* MgSc2Se2S2 in #5: GGA-PBEsol transverse acoustic velocity vT in polycrystalline form 1.590 km s⁻¹, θD^el 178.1 K
* RbPbBi in #186, under biaxial strain of +1% in the (11-20) plane: GGA-PBEsol strain energy 0.734 meV/atom, average in-plane stress (σxx + σyy)/2 (tensile > 0) 0.296 GPa
* sodium manganese dioxide (NaMnO2) in #13, +1.5% [001] uniaxial strain: GGA-PBEsol longest center-to-vertex distance in the Mn coordination polyhedron 1.918 Å, mean lateral strain ε_lat -0.303 %
* Co3Ru2Cu2 in #12: r²SCAN computed band-gap energy 0.00 eV